crystal & symmetry & case & functional & result \\
\hline
AgCu5I6 & Pm & +0.75% uniaxial strain along [010] & DFT-PBE & reciprocal of the direction-averaged inverse hole effective mass 0.438 m0; E(ε) − E(0) 0.179 meV per atom; uniaxial normal stress (compression negative) 0.271 GPa \\
ordered YSc$_{2.5}$In$_{0.5}$N$_4$ & C222 & - & optB86b-vdW & reciprocal of the direction-averaged inverse hole effective mass 0.380 m0 \\